Calculated properties

methylated amorphous SiO$_2$ with 2.8 × 10¹⁴ Si-CH$_3$/cm² and 1.4 × 10¹⁴ OH/cm² (SiOCH model), reaction Ru(tmm)(CO)3 → Ru(tmm)(CO)2* + CO (Ru(tmm)(CO)3 = tricarbonyl(trimethylenemethane)ruthenium) at a full inhibitor layer of HCOOH (bound by HCOOH + OH* → CHO2* + H2O; 1.4 per nm²), less one molecule per cell,, in-plane cell area 1.45 nm², pressure of the gas 10 Pa
functional: transition-state theory on optB88-vdW//r2SCAN+rVV10
remark: not checked against measurements; one patch of a glass that a learned potential made; the slab may have a lower form; with estimated vibrations
Arrhenius activation energy of desorption of the gaseous product (250 °C): 0.28 eV
log10 of the rate constant of desorption of the gaseous product in s⁻¹ (250 °C): 11.3

amorphous Si3N4 with 4.3 NH2 and 4.3 NH per nm², reaction Mo(cht)(CO)3 → Mo(cht)(CO)2* + CO (Mo(cht)(CO)3 = tricarbonyl(cycloheptatriene)molybdenum) at a full inhibitor layer of butanal (bound by butanal → C4H8O*; 0.9 per nm²), 1.16 nm² cell, gas at 10 Pa
functional: transition-state theory on optB88-vdW//r2SCAN+rVV10
remark: not checked against measurements; its edge-sharing tetrahedra may be unusually reactive; one patch of a glass that a learned potential made; the slab has a lower form; with estimated vibrations
Arrhenius activation energy of desorption of the gaseous product (250 °C): 0.21 eV
log10 of the rate constant of desorption of the gaseous product in s⁻¹ (250 °C): 11.6